First-principles data

Crystal & System & Method & Remark & O 1s binding energy shift without final-state effects, relative to the O average in the defect-free film [eV] & Change in the atom's initial-state O 1s binding energy on introducing the defect [eV] \\
\hline
amorphous gallium-zinc oxide (1:2 Ga:Zn) & O atom (bonded to 2 Ga and 2 Zn; 3.32 Å from the defect) at interstitial H (charge -1; as a hydroxyl; nearest metals Ga at 2.3 Å, Zn at 2.4 Å, Ga at 2.6 Å, Ga at 2.7 Å and Zn at 2.8 Å) & r2SCAN meta-GGA & not checked against measurements; a learned potential made the glass; it may ionize in a larger cell; metals trap two of the electrons, and in HSE06 such forms are almost never as stable as charge +1; without the cell's charged background, about 0.2 eV higher per unit of positive charge; with the core hole its sign may differ & 0.69 & -0.06 \\
amorphous In-Ga-Zn-O (In:Ga:Zn = 4:1:1) & O atom (bonded to 3 In; 2.85 Å from the defect) at an O vacancy with one H 3.2 Å away (charge -1; as H on metal; the missing O was bonded to 2 In, 1 Ga and 1 Zn; the metals nearest to the vacant site are Ga at 1.5 Å, In at 1.9 Å, In at 2.1 Å, Ga at 3.7 Å and In at 3.8 Å) & r2SCAN meta-GGA & not checked against measurements; a learned potential made the glass; it may ionize in a larger cell; metals trap two of the electrons, and in HSE06 such forms are almost never as stable as charge +1; includes a lasting rearrangement of the glass; without the cell's charged background, about 0.2 eV higher per unit of positive charge; with the core hole its sign may differ & -0.27 & -0.14 \\
amorphous In-Ga oxide (In:Ga = 1:5) & O atom (bonded to 4 Ga; 3.93 Å from the defect) at interstitial H (charge -1; as a hydroxyl; nearest metals Ga at 2.2 Å, Ga at 2.4 Å, In at 2.7 Å, In at 3.0 Å and Ga at 3.2 Å) & r2SCAN meta-GGA & not checked against measurements; a learned potential made the glass; metals trap two of the electrons, and in HSE06 such forms are almost never as stable as charge +1; includes a lasting rearrangement of the glass; without the cell's charged background, about 0.2 eV higher per unit of positive charge; with the core hole its sign may differ & 0.35 & -0.05 \\
amorphous In-Zn oxide (In:Zn = 5:1) & O atom (bonded to 3 In; 3.80 Å from the defect) at interstitial H (charge +1; as a hydroxyl; nearest metals In at 2.6 Å, In at 2.7 Å, In at 2.8 Å, In at 2.9 Å and In at 3.0 Å) & r2SCAN meta-GGA & not checked against measurements; a learned potential made the glass; without the cell's charged background, about 0.2 eV higher per unit of positive charge; with the core hole its sign may differ & -0.13 & 0.10 \\